Calculated properties

* NiPdTi₂ (space group Pmm2): DFT (r2SCAN) average QTAIM charge of Ti 1.29 e, average QTAIM charge of Ni -1.13 e, average QTAIM charge of Pd -1.45 e
* PaCmO₄ (space group R3̄m): hybrid DFT (HSE06) calculated energy gap 4.0 eV
* MgZn₅ (space group P6/mmm): DFT (r2SCAN) position of the reflectivity dip 570 nm, reflectance R(λ_dip) 67 %
* ordered Sn₀.₂₅Ge₀.₇₅Br₂ (space group R3̄m): r²SCAN+rVV10 me* in the ab plane 0.31 m0, electron effective mass along [001] 1.9 m0